Calculated properties

crystal & space group & case & functional & result \\
\hline
gaseous Al(OAc) & - & name: (acetato)aluminium & ωB97X-D3(BJ) & shortest Al-O distance (center to ligand) 2.001 Å; longest Al-O distance (center to ligand) 2.006 Å; O-Al-O angle 66 degrees \\
alumina & R-3c, rhombohedral & corundum-type structure, in tension along [10-11], other stresses relaxed & DFT (r2SCAN) & shortest Al-O distance (among the unstrained crystal's neighbours, at the highest stress) 1.82 Å; longest Al-O distance (among the unstrained crystal's neighbours, at the highest stress) 2.39 Å \\
gaseous Al(O2CH)2⁻ & - & singlet, rearranged, anion of: bis(formato)aluminium & ωB97X-D3(BJ) & shortest Al-O distance 1.843 Å \\